r²SCAN predicts that the Hf-Re-Os compound Hf₂Re₃Os (Ama2) has an average volume per atom of 17.0 Å³/atom.
r2SCAN+rVV10 gives NaBC (P6₃/mmc) an E_f of -0.13 eV/atom.
r²SCAN gives gadolinium niobium boride (GdNb₂B₆) (P6/mmm) a mass density of 7.45 g cm⁻³, a formation energy with respect to competing phases of -18 meV atom⁻¹, a cohesive energy of 6.76 eV/atom and a total density of states (TDOS) at EF of 0.22 per eV per atom.
r²SCAN gives magnesium manganese indium sulfide (MgMnInS₄) (Imma) a total magnetic moment per atom of 0.57 μB per atom.
r²SCAN gives Zr₃GeO₈ (I-42m) a G of 64 GPa and an elastic modulus of 175 GPa.
r²SCAN predicts that Sc3Zr3BeP2 (P-62m) has a mass density of 4.68 g cm⁻³, a cohesive energy of 5.16 eV/atom and a total density of states (TDOS) at EF of 0.93 per eV per atom.
r²SCAN predicts that mercury rhodium tantalum oxide (Hg₂RhTaO₆) (C2) has an E_f of -1.35 eV/atom.
r2SCAN+rVV10 predicts that Na2Pb2S3 (R-3m) (remark: the magnetic order is undecided) has a maximum atomic magnetic moment μ_max of 0.32 Bohr magnetons, a magnetisation μ0M of 0.03 T, a magnitude of the spin polarisation P at the Fermi energy of 31 % and an energy of the lowest non-ferromagnetic order relative to the ferromagnetic state of 0.1 meV per magnetic atom.